Computed values

Within WC, a (100)-oriented surface of tetragonal Cs2PdH4 (P42/mnm, #136) (15.3 Å thick film) is found to have a surface energy γ of 0.19 J/m².

Within HSE12, a (100)-oriented surface of tetragonal V7Ru (I4/mmm, #139) (8.4 Å thick film) (remark: doubtful: it includes the strain energy of another functional's geometry) is found to have a surface energy γ of 2.96 J/m².

Within MACE-MPA-0 (machine-learned potential), the (110) surface of Ni5CuAl4 (P4/mmm) (6.1 Å film) is found to have a surface energy γ of 1.58 J/m².

Within r2SCAN, the (100) surface of Au5Cu2 (C2/c) (12.6 Å film) is found to have a surface energy γ of 1.18 J/m².

Within r2SCAN, a (010)-oriented surface of orthorhombic ordered Hf0.5Ti0.5Ge2 (Amm2, #38) (5.6 Å thick film) (remark: doubtful: it includes the strain energy of another functional's geometry) is found to have a surface energy γ of 1.75 J/m².

Within HSE06, a (001)-oriented surface of monoclinic Ti2VC2 (C2/m, #12) (22.1 Å thick film) (remark: doubtful: it includes the strain energy of another functional's geometry) is found to have a surface energy γ of 2.55 J/m².

A (11-20)-oriented surface of rhombohedral BaPt3 (R-3m, #166) (9.1 Å thick film) was studied in optPBE-vdW (remark: doubtful: it includes the strain energy of another functional's geometry), where its surface energy γ equals 1.24 J/m².

Within PBEsol, a (11-20)-oriented surface of rhombohedral SrCaNCl (R3m, #160) (7.5 Å thick film) is found to have a surface energy γ of 0.83 J/m².

A (100)-oriented surface of tetragonal Th2NSbO (I-4m2, #119) (12.0 Å thick film) was studied in MACE-MPA-0 (machine-learned potential), where its surface energy γ equals 1.13 J/m².

A (001)-oriented surface of cubic RaTe (Fm-3m, #225) (10.7 Å thick film) was studied in HSE06, where its surface energy γ equals 0.24 J/m².

Within LDA, the (110) surface of Ag2ClBr (I-42d) (10.6 Å film) (remark: doubtful: it includes the strain energy of another functional's geometry) is found to have a surface energy γ of 0.11 J/m².

Within SevenNet-l3i5 (machine-learned potential), a (010)-oriented surface of monoclinic Cu2CdIn2Se5 (Cm, #8) (6.2 Å thick film) is found to have a surface energy γ of 0.32 J/m².

Within PBEsol, a (11-20)-oriented surface of hexagonal RuCo3 (P-6m2, #187) (3.8 Å thick film) is found to have a surface energy γ of 3.02 J/m².

The (010) surface of NiCu5Al4 (Cm) (8.1 Å film) was studied in WC (remark: doubtful: it includes the strain energy of another functional's geometry), where its surface energy γ equals 1.76 J/m².

Within r2SCAN, a (11-20)-oriented surface of rhombohedral MgCN2 (R-3m, #166) (8.2 Å thick film) is found to have a surface energy γ of 0.81 J/m².

A (11-20)-oriented surface of rhombohedral CdZn2S3 (R3m, #160) (5.8 Å thick film) was studied in r2SCAN, where its surface energy γ equals 0.47 J/m².

Within EAM (force field), a (110)-oriented surface of tetragonal TaMo8 (I4/mmm, #139) (13.3 Å thick film) is found to have a surface energy γ of 2.10 J/m².

Within MACE-MPA-0 (machine-learned potential), a (110)-oriented surface of monoclinic Fe2Ni5 (C2/c, #15) (8.0 Å thick film) is found to have a surface energy γ of 2.41 J/m².

A (010)-oriented surface of orthorhombic Hf2Co2Zn (Immm, #71) (10.3 Å thick film) was studied in PET-OMat-S (machine-learned potential), where its surface energy γ equals 2.01 J/m².

Within PBEsol, the (100) surface of Mn5Ge (Cmmm) (7.4 Å film) (remark: doubtful) is found to have a surface energy γ of 3.00 J/m².

The (110) surface of Ir2CoPt (P4mm) (5.7 Å film) was studied in r2SCAN (remark: doubtful: it includes the strain energy of another functional's geometry), where its surface energy γ equals 2.65 J/m².

Within PBEsol, a (001)-oriented surface of orthorhombic CsI2Br (Pnma, #62) (9.7 Å thick film) is found to have a surface energy γ of 0.10 J/m².

A (100)-oriented surface of orthorhombic ordered MgS0.5Se0.5 (Pmmn, #59) (7.5 Å thick film) was studied in PBEsol, where its surface energy γ equals 0.85 J/m².

Within PET-OMAD-S (machine-learned potential), a (010)-oriented surface of monoclinic La3Rh2In3 (C2/m, #12) (7.2 Å thick film) is found to have a surface energy γ of 1.05 J/m².